Calculated properties

Task: estimate the HSE06 result for Ta2Nb5 (R-3m, No. 166).
Answer: formation energy 0.00 eV/atom

Q: What does vdW-DF2 give for ordered Ta0.25Nb0.75Mo (Pmm2, No. 25)?
A: The calculated band gap is 0.00 eV.

Q: What does r²SCAN give for TiHfMoSi6 (P2, No. 3)?
A: The phonon-limited resistivity at 300 K is 18.4 μΩ cm.

Task: estimate the HSEsol+SOC result for TaRh2 (Cmmm, No. 65) (-0.8% biaxial strain in the (001) plane).
Answer: calculated band gap 0.00 eV

Q: What does LDA give for MgBe2Se3 (Cc, No. 9) (on the lattice of MgBe2S3)?
A: The calculated band gap is 2.22 eV.

Q: What does vdW-DF2 give for BeZnTe2 (Pmn21, No. 31) (+2.4% uniaxial strain along [001])?
A: The volume is 28.2 Å³/atom.

Q: What does HSE03 give for ScO2 (P-1, No. 2) (+2% uniaxial strain along [001])?
A: The calculated band gap is 0.00 eV.

Q: What does HISS give for Ir3Ru (P4/mmm)?
A: The density of states within about 0.2 eV of the Fermi level is 0.643 states/eV per atom and the mean Fermi velocity is 8.432 10⁵ m/s.

Q: What does GGA-PBEsol give for velikite (Cu2HgSnS4) (-2.4% uniaxial strain along [100]) (remark: without LO-TO splitting)?
A: The highest zone-center phonon frequency is 338 cm-1.

Task: estimate the GGA-PBEsol result for LaYAuZn (P4mm, No. 99).
Answer: elastic constant C13 55.06 GPa, elastic constant C33 98.17 GPa, elastic constant C44 31.36 GPa, Drude plasma energy (mean over directions) 3.731 eV, Drude plasma energy (in the basal plane) 3.966 eV and Drude plasma energy (along c) 3.210 eV

Task: estimate the DD-r2SCANH result for GaAl2P3 (P3m1, No. 156) (-2.4% uniaxial strain along [0001]).
Answer: calculated smallest direct gap 2.846 eV

Task: estimate the HSE06 result for La7In (Fm-3m) (+4.5% uniaxial strain along [110]).
Answer: volume 35.8 Å³/atom

Task: estimate the GGA-PBEsol result for Rh2Co3Ni (C2/m, No. 12) (+2% uniaxial strain along [001]).
Answer: lowest optical phonon at the zone centre (negative if imaginary) 126.1 cm⁻¹

Q: What does r²SCAN give for Cd2CuZnO4 (P-42m, No. 111) (remark: doubtful: it relaxed to a cell whose proportions differ from the given one's by over 8%)?
A: The formation energy is -1.09 eV/atom.

Task: estimate the rVV10 result for BaBi2O4 (R-3m, No. 166).
Answer: bulk modulus 63 GPa

Q: What does DD-r2SCANH give for cristobalite-type PNO (I212121, No. 24) (-1% biaxial strain in the (010) plane)?
A: The calculated smallest direct gap is 8.904 eV.